DFT results

Within HSE06 ΔSCF on r²SCAN+rVV10 geometries, a surface In atom (bonded to 5 O, and to O of the adsorbate; 1.4 Å below the adsorbate-free surface's top heavy atom; one of 2 alike) beside reacted HCOOH (split into CHO2 (on In) and H (on O)) on (111) facet of In2O3 in the bixbyite structure, hydroxylated to 3.4 bridging OH per nm² (coverage 0.56 per nm²) (remark: other products may be lower) is found to have an In 3d5/2 relative binding energy (substrate line set to zero) of 0.27 eV.
Within PBEsol ΔSCF on r²SCAN+rVV10 geometries, a surface In atom (bonded to H and 3 P; 0.1 Å below the adsorbate-free surface's top heavy atom) beside the adsorbed product of the step H2 → H* + H* (H2 dissociates at a bond to H) on bare InP(110) surface (coverage 0.68 per nm²) (remark: its lab check passed, but had no case like this; the product may have lower forms) is found to have an In 3d5/2 relative binding energy (substrate line set to zero) of -0.15 eV.